Compound & Symmetry & System & Functional & Result & measured \\
\hline
In2ZnS4 & I-4 & - & r²SCAN & net spin moment 0.0 μB/atom & - \\
Rh3Nb & Pm-3m & - & r²SCAN & rigidity modulus 159 GPa; tensile modulus 400 GPa & - \\
GaTaRh2 & I4/mmm & - & r²SCAN & mean energy for a set of vacant lattice sites 1.36 eV & - \\
InZn2AgS4 & I-4 & elements: metals & r²SCAN & energy cost of the most favourable interchange of two atoms of different species 0.28 eV & - \\
Mg3HgS4 & P-43m & - & HSE06 & computed min. direct gap 2.99 eV; density ρ 3.56 g/cm3; ΔE vs. competing phases 17 meV atom⁻¹ & - \\
Ba5Ga4Se10 & Fmm2 & - & r²SCAN & rigidity modulus 20 GPa; tensile modulus 51 GPa & - \\
Ga4YLi & P-6m2 & - & r²SCAN+rVV10 & ΔH_f -0.6 eV/atom & - \\
Y2Ba3O6 & I4/mmm & - & r²SCAN & bulk modulus B_0 91 GPa & - \\
Sc6As2S & C2/m & (101)-oriented surface & r²SCAN & workfunction 3.0 eV & - \\
Zr2Gd2O7 & Fd-3m & - & HSE06 & largest atomic magnetic moment 6.87 μB; spontaneous magnetization 0.00 T; magnetic energy difference ΔE = E_other − E_FM (lowest-energy other order) -1 meV per magnetic atom & - \\
GdV2O4 & Fddd & - & r²SCAN+U+rVV10 & average volume per atom 11 Å^3/atom & - \\
PbPd6Hf & P4/mmm & - & r²SCAN & computed E_g 0.0 eV & - \\
AgCu4 & I4/m & (121)-oriented surface & r²SCAN & surface energy 1.3 J m-2 & - \\
TlZr3C2 & P6_3/mmc & (10-11)-oriented surface & r²SCAN & surface energy 2.0 J m-2 & - \\
SC16 GaAs & - & (201)-oriented surface & r²SCAN+rVV10 & surface energy 0.9 J m-2 & GaAs (F-43m): surface energy 0.87 J/m² ((110) face, fracture energy, fracture experiments) \\
Ni4ZnO5 & C2/m & - & r²SCAN & rigidity modulus 94 GPa; tensile modulus 246 GPa & - \\